Q: What does r²SCAN give for Bi$_2$Ba$_2$OSe$_4$ in P2$_1$2$_1$2$_1$, No. 19?
A: The computed bandgap energy is 1.53 eV.

Task: estimate the r²SCAN result for Re$_2$RuO$_6$ in Pbcn, No. 60.
Answer: E$_{form}$ -1.49 eV per atom

Q: What does r²SCAN give for CuCs$_4$Sb$_3$ in P2$_1$, No. 4?
A: The magnetic moment is 0.00 Bohr magnetons per atom.

Q: What does r²SCAN give for BaMoS3 in P-6?
A: The E$_{form}$ is -1.49 eV per atom.